I4/mcm Mo2B(211) on Fm-3m GeTe(100)
functional: r2SCAN+rVV10
shortest nearest-neighbour distance across the interface: 2.11 Å
interfacial dipole energy: 0.380 eV

tetragonal CdAs2 (110) on tetragonal BaTiO3 (210)
functional: r2SCAN+rVV10
work of separation W_sep: 0.983 J/m²
shortest nearest-neighbour distance across the interface: 2.08 Å
interfacial dipole energy: 1.83 eV

C49 ZrSi2 (010) on rhombohedral Bi2Te3 (0001)
functional: r2SCAN+rVV10
remark: this method failed a lab check: work of separation
work of separation W_sep: 1.10 J/m²

ZrSe3/PbI2 vdW heterojunction
functional: HSE06 with r2SCAN's spin-orbit shift
calculated band gap E_g of the bottom layer: 2.54 eV
calculated band gap E_g of the top layer: 1.22 eV

Sn4GeTe4Se (#160)
functional: DFT-HSE06
calculated E_g (direct): 0.45 eV
calculated fundamental gap including spin–orbit effects: 0.17 eV

C2/c VS4(010) on C2/m Zn2V2O7(110)
functional: r2SCAN+rVV10
work of separation W_sep: 0.328 J/m²
shortest nearest-neighbour distance across the interface: 2.56 Å
interfacial dipole energy: -0.842 eV

ZrNbGe (#139)
functional: DFT-r2SCAN
bulk modulus: 152 GPa

B2 HoHg (110) on trigonal CuScS2 (11-20)
functional: r2SCAN+rVV10
shortest nearest-neighbour distance across the interface: 2.64 Å
interfacial dipole energy: -0.179 eV